First-principles data

ZB indium monophosphide, Cl on the P site | DD-RSH-CAM (remark: a further charge may be stable) | upper limit of the stable charge-state range 2 e | lowest stable net charge 0.00 e
C54-titanium disilicide, Ru on the Ti site next to a Ti vacancy, minimum-energy geometry along the jump path | RPBE (remark: a rival form or path lies close; not checked against measurements) | algebraically smallest eigenvalue of P_ij, the elastic dipole tensor (positive if the crystal expands) -11.7 eV | middle principal value of the elastic dipole tensor P_ij (positive = expands the crystal) -8.6 eV | highest principal component of the elastic dipole tensor, P_max (positive for expansion of the host) -5.1 eV
amorphous HfO₂ with 6.7 OH/nm², reaction O-H* + HfI4 → O-HfI3* + HI at a full inhibitor layer of butanethiol (bound by BuSH + OH* → C4H9S* + H2O; 3.3 per nm²), at a gas pressure of 10 Pa, in a 1.19 nm² simulation cell | transition-state theory on rev-vdW-DF2//r²SCAN+rVV10 (remark: not checked against measurements; one patch of a glass that a learned potential made; with estimated vibrations) | log₁₀ of the net reaction rate per surface site (s⁻¹) at 150 °C, side reactions ignored -6.6 | log₁₀ of the net reaction rate per surface site (s⁻¹) at 250 °C, side reactions ignored -5.7 | log₁₀ of the net reaction rate per surface site (s⁻¹) at 350 °C, side reactions ignored -5.1
reaction TiCpCl2* + AlH3Cl* → TiHCpCl2* + AlH2Cl* on Al-terminated Al3Ti(110) | r²SCAN+rVV10//rev-vdW-DF2 (remark: the same calculation in rev-vdW-DF2 missed its lab check; may include the slab's own magnetism; only an estimate, as no saddle converged) | activation energy relative to the separately adsorbed reactants 0.50 eV